DFT (r2SCAN) predicts that ScAsO3 in Pnma, orthorhombic has a static permittivity of 21.
DFT (r2SCAN) gives Ga3LaBaO7 in Cmm2, orthorhombic a static permittivity of 12.
PBE0 predicts that B2 strontium sulfide has a static permittivity of 25. Experimentally, SrS (Fm-3m) has a static permittivity of 9.4.
r2SCANh predicts that InB3O6 in C2 has a static permittivity of 5.
DFT (r2SCAN) gives CdSb-type zinc monoarsenide a static permittivity of 23.
r2SCANh predicts that CuErSe2 in P3m1, trigonal has a static permittivity of 14.
hybrid DFT (HSE06) predicts that LiYSiO4 in P21/c has a static permittivity of 8.
r2SCAN+U, with HSE06's ε∞ predicts that V4CoNiO12 in C2, monoclinic has a static permittivity of 9.